Q: What does r2SCAN meta-GGA give for Sr₂Pd₃ZnGe₄ (P4̄m2, No. 115)?
A: The modulus of rigidity (G) is 32.0 GPa, the modulus of elasticity is 85.4 GPa, the lateral contraction ratio ν is 0.34, the volumetric mass density is 7.12 g/cm³, the K is 86.8 GPa and the elastic anisotropy (universal index) is 0.45.

Task: estimate the r²SCAN+rVV10 result for AgZn₂Cl₅ (Cmcm, No. 63).
Answer: mean atoms-in-molecules (AIM) basin volume for Ag 23.1 Å³, mean atoms-in-molecules (AIM) basin volume for Zn 12.4 Å³ and mean atoms-in-molecules (AIM) basin volume for Cl 29.8 Å³